Calculated properties

PBEsol on r²SCAN geometries predicts that Mn migration by the vacancy mechanism in TaN (space group P-6m2) (on N's site, paired with a vacancy of N) (remark: not checked against measurements) has a binding energy of the solute–vacancy pair (positive values mean binding) of 0.84 eV.
RPBE on r²SCAN geometries gives Ag migration by the vacancy mechanism in MoP (space group P-6m2) (on Mo's site, paired with a vacancy of Mo) (remark: not checked against measurements; a structure wasn't relaxed in its final electronic state) a binding energy of the solute–vacancy pair (positive values mean binding) of 0.26 eV.